PBEsol gives a neutral missing zinc atom (site 1 of 4) in MgZn4S4Se [Cm] (30-site supercell) a mean outward shift of the defect site's first shell of neighbours of -0.169 Å and a largest shift of a host atom of 0.193 Å.